Computed values

Zr5Ir3Au7 (space group Cm, #8), (001) facet | RPBE | adsorption energy of whole CO in RPBE -1.67 eV
Mn2Co2Ni2SnGe (space group P-4m2, #115), (112) facet | RPBE | adsorption energy of whole CO in RPBE -1.64 eV